Formula; Symmetry; Case; Method; Result
rhombohedral GaIn8Mg6; #148; -; HSE12; computed band gap 0.0 eV
monoclinic HfPtSe3Te; #12; freestanding sheet, 1 layer thick; MS-B86bl; density of states within about 0.2 eV of the Fermi level 0.200 states/eV per atom
trigonal Cl6CsMnV; #149; -; GGA-PBEsol; "elastic constant C13 12.08 GPa; elastic constant C33 24.37 GPa; elastic constant C44 6.50 GPa; largest spin moment on one atom 4.352 μB; Poisson's ratio (Hill average) 0.318; longitudinal speed of sound in a polycrystal 3.246 km/s"
rhombohedral nickel monoselenide (NiSe); #166; -; DFT-LDA; density of states within about 0.4 eV of the Fermi level 0.779 states/eV per atom